Computed values

Zn2ScLa in P4/mmm by PET-OMat-S (machine-learned potential) -> formation energy -0.3 eV/atom
Mg2Hg3Zn3Te8 in P3m1 by DFT-PBEsol -> elastic constant C44 11.74 GPa, Poisson's ratio (Hill average) 0.343, longitudinal speed of sound in a polycrystal 3.189 km/s, transverse speed of sound in a polycrystal 1.561 km/s, elastic Debye temperature 164.9 K
CdZn5SSe5 in Cm by Stillinger-Weber (force field) -> bulk modulus 70 GPa
RhRuHf2 in Fm-3m by TM -> formation energy -0.8 eV/atom